Calculated properties

Formula  System  Method  Remark  Result
Si(100)-(2×1):OH,H (one pair per dimer, OH confined to one side of the dimer row)  reaction OH* + aniline → NHPh* + H2O, 1.18 nm² surface unit cell, gas-phase pressure of 10 Pa  transition-state theory on rev-vdW-DF2//r²SCAN+rVV10  this method missed its lab check on sticking probabilities; with estimated vibrations  log10 of the net rate per site in s⁻¹ at 150 °C, ignoring competing reactions -10.6; log10 of the net rate per site in s⁻¹ at 250 °C, ignoring competing reactions -8.9; log10 of the net rate per site in s⁻¹ at 350 °C, ignoring competing reactions -7.7; log10 of the net rate per site in s⁻¹ at 450 °C, ignoring competing reactions -6.9
freestanding (100)-oriented HfO2 thin film 6 cation layers thick, cut from the ferroelectric orthorhombic Pca2_1 phase  polar along c, each face carrying 2 NH in place of 2 O per 25 Å²  r²SCAN+rVV10  not checked against measurements  average bond length d_avg of surface O coordinated to 3 metal atoms 2.07 angstrom; average Bader charge on surface O atoms bonded to 3 cations -1.31 e